Simulation summary

Formula  System  Method  Remark  ΔE_ads relative to the clean surface (positive = weaker adsorption) [eV]
COOH adsorbed on Ru(10-15) precovered with 1.8 (EtCp) per nm²  1.69 nm² cell  optB88-vdW//rev-vdW-DF2  the same calculation in rev-vdW-DF2 missed its lab check on clean surfaces; the clean surface's cell may differ in width  -0.10
OH on C6H6-precovered Mo(110) (1.7 C6H6/nm²)  slab area 1.75 × 10⁻¹⁴ cm² per cell  optB88-vdW//rev-vdW-DF2  the same calculation in rev-vdW-DF2 missed its lab check on clean surfaces; the clean surface's cell may differ in width  0.12